Calculated properties

Q: What does HSE give for scheelite-type UGeO4?
A: The calculated min. direct gap is 3.07 eV.